Simulation summary

Calculations on NiAl3 (Pmmm) with DFT (LDA) yield a density of states within about 0.4 eV of the Fermi energy of 0.394 states/eV per atom. Calculations on a Mg substitutional on Co in cubic Laves phase NbCo2 (1/16 substitution) with hybrid DFT (HSE06) yield a density of states within about 0.4 eV of the Fermi energy of 0.808 states/eV per atom. With DFT (LDA), we obtain for a neutral W vacancy in WMo5N6 (#155) (48-atom simulation cell) a density of states within about 0.4 eV of the Fermi energy of 0.499 states/eV per atom. With rMS-RPBEl, we obtain for CaPtAs (#187) a density of states within about 0.4 eV of the Fermi energy of 0.430 states/eV per atom. With MS-PBEl, we obtain for 4Hb-TaS2 a density of states within about 0.4 eV of the Fermi energy of 0.504 states/eV per atom. With r2SCAN+D3(BJ)-ATM, we obtain for a neutral Cd vacancy (site 1 of 2) in Cd4SnSe5 (#12) (30-atom simulation cell) a density of states within about 0.4 eV of the Fermi energy of 0.181 states/eV per atom. With r2SCAN+D3(BJ), we obtain for Se substituting for Te (site 2 of 2) in mitrofanovite Pt3Te4 (R-3m) (1 in 16) a density of states within about 0.4 eV of the Fermi energy of 0.311 states/eV per atom. Calculations on ScGe2BiSe5 (#156) with LAK yield a density of states within about 0.4 eV of the Fermi energy of 0.198 states/eV per atom. With r2SCAN+rVV10, we obtain for a Co substitutional on Pt (next to 11 Cu and 1 Pt) in Pt3Cu8 (#12) (1/9 substitution) a density of states within about 0.4 eV of the Fermi energy of 0.343 states/eV per atom, a near-E_F spin polarization of -6.65 %, a total magnetic moment per cell of 1.938 μ_B and a maximum local spin moment of 1.957 μ_B. Calculations on a Cd substitutional on Si in C40 TiSi2 (#180) (5.56% Cd-doped) with HISS yield a density of states within about 0.4 eV of the Fermi energy of 0.339 states/eV per atom. Calculations on a neutral As interstitial in ordered CoAs0.25Sb0.75 (#25) (32-atom simulation cell) with DFT (r2SCAN) (remark: doubtful: a label or description may not fit the structure that was computed) yield a density of states within about 0.4 eV of the Fermi energy of 0.617 states/eV per atom. With r2SCAN+D3(BJ), we obtain for a neutral Mo vacancy in TiMoS2Se2 (#156) (24-atom simulation cell) (remark: doubtful: the cell, or its vacuum, may be too small for this result) a density of states within about 0.4 eV of the Fermi energy of 0.429 states/eV per atom. Calculations on a Ga substitutional on In (10-fold site) in Ba4SrIn6 (#187) (1/18 substitution) with hybrid DFT (HSE06) yield a density of states within about 0.4 eV of the Fermi energy of 0.586 states/eV per atom. With DFT (r2SCAN), we obtain for a neutral Ti vacancy (site 5 of 5) in Ti5NbC2N4 (P3m1) (48-atom cell) a density of states within about 0.4 eV of the Fermi energy of 0.303 states/eV per atom. With vdW-DF-C09, we obtain for Mo substituting for Rh in Rh (Fm-3m) (1 in 27) a density of states within about 0.4 eV of the Fermi energy of 1.264 states/eV per atom. With DFT (LDA), we obtain for a Si substitutional on Ge (site 1 of 3) in Pt2Ni12Ge7 (#174) (1/14 substitution) a density of states within about 0.4 eV of the Fermi energy of 0.466 states/eV per atom. With hybrid DFT (HSE06), we obtain for a neutral N vacancy (site 1 of 5) in Ga6Al2N5As3 (P1) (32-atom cell) a density of states within about 0.4 eV of the Fermi energy of 0.080 states/eV per atom. With HSE06+D3(BJ), we obtain for HfTaSe2Te2 (#10) a density of states within about 0.4 eV of the Fermi energy of 0.339 states/eV per atom. Calculations on Sr2MgAu4Si3 (#115) with BEEF-vdW yield a density of states within about 0.4 eV of the Fermi energy of 0.388 states/eV per atom. Calculations on CoAgRu (#10) with DFT (r2SCAN) yield a density of states within about 0.4 eV of the Fermi energy of 0.837 states/eV per atom, a near-E_F spin polarization of -18.68 % and a maximum local spin moment of 2.164 μ_B. With r2SCAN+rVV10, we obtain for Ni substituting for Zn in CaZnIn (P31m) (1 in 9) a density of states within about 0.4 eV of the Fermi energy of 0.548 states/eV per atom. With PBEsol+SOC, we obtain for an I substitutional on Se in NpSbSe (#129) (1/8 substitution) a density of states within about 0.4 eV of the Fermi energy of 1.794 states/eV per atom, a total magnetic moment per cell of 27.77 μ_B, a maximum local spin moment of 3.437 μ_B and a maximum absolute local orbital moment of 3.332 μ_B. Calculations on a neutral Mg vacancy in MgScPd4Sn2 (R-3m) (32-atom cell) with DFT (PBEsol) yield a density of states within about 0.4 eV of the Fermi energy of 0.455 states/eV per atom. Calculations on ZrVNi4Ga2 (#123) with WC yield a density of states within about 0.4 eV of the Fermi energy of 0.761 states/eV per atom.